[r²SCAN+rVV10] BaLaAuTe2S in #63: electric field gradient Vzz at Au = -7.02 ×10²¹ V/m², Au-site field-gradient asymmetry parameter = 0.13, Au quadrupolar coupling constant CQ (absolute value) = 92.9 MHz, highest nuclear quadrupole resonance frequency of gold = 46.6 MHz
[r²SCAN+rVV10] Hg2WBr8 in #2: electric field gradient Vzz at Hg = -28.6 ×10²¹ V/m², Hg-site field-gradient asymmetry parameter = 0.88, Hg quadrupolar coupling constant CQ (absolute value) = 268 MHz, highest nuclear quadrupole resonance frequency of mercury = 150 MHz, W-site field-gradient asymmetry parameter = 0.19
[r²SCAN] YPdPt2Ge2 in #164: electric field gradient Vzz at Pt = 6.60 ×10²¹ V/m², Pt-site field-gradient asymmetry parameter = 0.00
[r²SCAN+rVV10] IrPdBi6 in #148: electric field gradient Vzz at Ir = -4.79 ×10²¹ V/m², Ir-site field-gradient asymmetry parameter = 0.00, Ir quadrupolar coupling constant CQ (absolute value) = 94.6 MHz, highest nuclear quadrupole resonance frequency of iridium = 47.3 MHz
[r²SCAN+rVV10] C14H10HgN6S2 in C2/c: electric field gradient Vzz at Hg = -32.6 ×10²¹ V/m², Hg-site field-gradient asymmetry parameter = 0.89, Hg quadrupolar coupling constant CQ (absolute value) = 305 MHz, highest nuclear quadrupole resonance frequency of mercury = 172 MHz
[r²SCAN] SrIrO4 in #57: electric field gradient Vzz at Ir = -52.2 ×10²¹ V/m², Ir-site field-gradient asymmetry parameter = 0.19
[r²SCAN] BaNi3Au2 in P6/mmm: electric field gradient Vzz at Ni = -2.54 ×10²¹ V/m², Ni-site field-gradient asymmetry parameter = 0.21
[r²SCAN+rVV10] La2Os2Cl in #194: electric field gradient Vzz at Os = 8.91 ×10²¹ V/m², Os-site field-gradient asymmetry parameter = 0.00
[r²SCAN] Ac2HgPuO8 in #10: electric field gradient Vzz at Hg = -72.1 ×10²¹ V/m², Hg-site field-gradient asymmetry parameter = 0.13, Hg quadrupolar coupling constant CQ (absolute value) = 674 MHz, highest nuclear quadrupole resonance frequency of mercury = 338 MHz
[r²SCAN] SrMg2AuGa in #107: electric field gradient Vzz at Au = -15.8 ×10²¹ V/m², Au-site field-gradient asymmetry parameter = 0.00, Au quadrupolar coupling constant CQ (absolute value) = 209 MHz, highest nuclear quadrupole resonance frequency of gold = 105 MHz
[r²SCAN] Mg3Au4Ga in #123: electric field gradient Vzz at Au = -2.48 ×10²¹ V/m², Au-site field-gradient asymmetry parameter = 0.67, Au quadrupolar coupling constant CQ (absolute value) = 32.8 MHz, highest nuclear quadrupole resonance frequency of gold = 17.6 MHz
[r²SCAN+rVV10] CaIrF6 in #12: electric field gradient Vzz at Ir = -40.3 ×10²¹ V/m², Ir-site field-gradient asymmetry parameter = 0.30
[r²SCAN+rVV10] Hg2OsCl8 in #12: electric field gradient Vzz at Hg = -34.8 ×10²¹ V/m², Hg-site field-gradient asymmetry parameter = 0.13, Hg quadrupolar coupling constant CQ (absolute value) = 326 MHz, highest nuclear quadrupole resonance frequency of mercury = 163 MHz, electric field gradient Vzz at Os = 8.50 ×10²¹ V/m², Os-site field-gradient asymmetry parameter = 0.28
[r²SCAN] La4AuGe3 in Pmm2: electric field gradient Vzz at Au = 30.8 ×10²¹ V/m², Au-site field-gradient asymmetry parameter = 0.54, Au quadrupolar coupling constant CQ (absolute value) = 408 MHz, highest nuclear quadrupole resonance frequency of gold = 214 MHz
[r²SCAN] Sc3IrGe2 in Pnma: electric field gradient Vzz at Ir = 46.1 ×10²¹ V/m², Ir-site field-gradient asymmetry parameter = 0.12, Ir quadrupolar coupling constant CQ (absolute value) = 910 MHz, highest nuclear quadrupole resonance frequency of iridium = 456 MHz
[r²SCAN] V6MoIr in Amm2: electric field gradient Vzz at Ir = 1.92 ×10²¹ V/m², Ir-site field-gradient asymmetry parameter = 0.66
[r²SCAN] Mg2IrAl in #194: electric field gradient Vzz at Ir = -8.74 ×10²¹ V/m², Ir-site field-gradient asymmetry parameter = 0.00
[r²SCAN+rVV10] SrAuNpTe3 in Cmcm: electric field gradient Vzz at Au = -6.86 ×10²¹ V/m², Au-site field-gradient asymmetry parameter = 0.94
[r²SCAN] CaPdPtGa5 in #44: electric field gradient Vzz at Pt = 7.59 ×10²¹ V/m², Pt-site field-gradient asymmetry parameter = 0.73
[r²SCAN] Ti2MnPtC in #123: electric field gradient Vzz at Pt = 1.59 ×10²¹ V/m², Pt-site field-gradient asymmetry parameter = 0.00
[r²SCAN] Zr2IrZn in P21/m: electric field gradient Vzz at Ir = 30.7 ×10²¹ V/m², Ir-site field-gradient asymmetry parameter = 0.19, Ir quadrupolar coupling constant CQ (absolute value) = 606 MHz, highest nuclear quadrupole resonance frequency of iridium = 305 MHz
[r²SCAN] AuTi4N2S in #187: electric field gradient Vzz at Au = -36.6 ×10²¹ V/m², Au-site field-gradient asymmetry parameter = 0.00, Au quadrupolar coupling constant CQ (absolute value) = 484 MHz, highest nuclear quadrupole resonance frequency of gold = 242 MHz
[r²SCAN] Ba2PtAu2 in #12: electric field gradient Vzz at Pt = 23.0 ×10²¹ V/m², Pt-site field-gradient asymmetry parameter = 0.21
[r²SCAN+rVV10] AuNbF10 in P-1: electric field gradient Vzz at Au = -15.3 ×10²¹ V/m², Au-site field-gradient asymmetry parameter = 0.26, Au quadrupolar coupling constant CQ (absolute value) = 203 MHz, highest nuclear quadrupole resonance frequency of gold = 103 MHz